Calculations on LaPd<sub>3</sub>Be<sub>2</sub> in P6/mmm, no. 191 (reaction: uptake_O2) with the RPA on a reaction (on r²SCAN's orbitals) yield a −ΔE<sub>RPA</sub> for O<sub>2</sub> uptake of 11.67 eV per molecule.